[HSE06] Mg2ZnO3 (Cmc21), (100) surface, 4.9 Å film: computed band gap = 3.77 eV
[r2SCAN] Pd5Sc4Y(110) surface (No. 123), 9.4 Å slab: computed band gap = 0.00 eV
[r2SCAN+rVV10] Pd3Al (Pm-3m): computed band gap = 0.00 eV
[HSEsol+SOC] AlTl2NaF6 (No. 225): computed band gap = 5.35 eV
[PBEsol] La2NBi(100) surface (No. 129), 9.5 Å slab: computed band gap = 0.47 eV
[HSEsol] La5NiTe2 (Pbam), (010) surface, 12.5 Å film: computed band gap = 0.00 eV
[HSE06] copper tungsten selenide (Cu2WSe4) (No. 111): computed band gap = 1.67 eV
[PBEsol+DMFT] Mo2CrRuN4 (P-3m1), (10-10) surface, 9.7 Å film: computed band gap = 0.00 eV
[mTASK] AlLuHF5 (No. 107): computed band gap = 9.95 eV
[HSE06] Ir3PtGa4 (P4/mmm), (110) surface, 8.2 Å film: computed band gap = 0.00 eV
[HSE06] Hg2Cd2MgTe5(11-20) surface (No. 160), 9.2 Å slab: computed band gap = 1.86 eV
[r2SCAN] PtSbSe(001) surface (No. 198), 9.5 Å slab: computed band gap = 0.00 eV
[EV93] Sn3Ni2(10-11) surface (No. 167), 10.5 Å slab: computed band gap = 0.00 eV
[HSE06] ZrTeSe (No. 8): computed band gap = 0.00 eV
[r2SCAN+D3(BJ)] In2S5 (No. 12): computed band gap = 1.28 eV
[LDA] Sn4HfS9Se (No. 8), ultrathin sheet, 2L: computed band gap = 0.41 eV